Within r2SCAN+rVV10, Cd₂BaGe₂ (I4/mmm, no. 139) is found to have a formation enthalpy of -0.4 eV atom⁻¹.
BaGeH (Cmcm, no. 63) was studied in r2SCAN+rVV10, where its formation enthalpy equals -0.6 eV atom⁻¹.
KI (Fm3̄m, no. 225) was studied in r2SCAN+rVV10, where its formation enthalpy equals -1.7 eV atom⁻¹. Measurements on it find a formation enthalpy of -78.88 kcal/mol, or -1.71 eV/atom (298 K).
Within PBEsol, Ba2ZrSi2O8 (P4bm) is found to have a formation enthalpy of -3.1 eV atom⁻¹.
Zr6N (P-31m) was studied in r2SCAN, where its formation enthalpy equals -0.6 eV atom⁻¹.
CdOsSrH₆ (F4̄3m, no. 216) was studied in r2SCAN, where its formation enthalpy equals -0.3 eV atom⁻¹.
Nb₄C₂PCl₂ (R3m, no. 160) was studied in r2SCAN+rVV10, where its formation enthalpy equals -1.1 eV atom⁻¹.
Within r2SCAN, Pd₂LaH₂ (P6/mmm, no. 191) is found to have a formation enthalpy of -0.6 eV atom⁻¹.
Within r2SCAN+rVV10, TlSe-type InTlS₂ is found to have a formation enthalpy of -0.7 eV atom⁻¹.
Within r2SCAN+rVV10, Ag₂TmAsS₄ (Cm, no. 8) is found to have a formation enthalpy of -0.8 eV atom⁻¹.
Ni₂LaH₅ (Cmm2, no. 35) was studied in r2SCAN, where its formation enthalpy equals -0.4 eV atom⁻¹.
Within r2SCAN, Al₃Rh₄Mg (Im3̄m, no. 229) is found to have a formation enthalpy of -1.1 eV atom⁻¹.
Within r2SCAN, BiRb₃S₄ (R3c, no. 161) is found to have a formation enthalpy of -0.9 eV atom⁻¹.
Hg₂AgPBr₂ (I4̄2d, no. 122) was studied in r2SCAN+D4, where its formation enthalpy equals -0.3 eV atom⁻¹.
Within r2SCAN+rVV10, LiSi₂N₃ (Cmc2₁, no. 36) is found to have a formation enthalpy of -1.4 eV atom⁻¹.
Within PBEsol, NbRb₂O₃F (Cm, no. 8) is found to have a formation enthalpy of -2.6 eV atom⁻¹.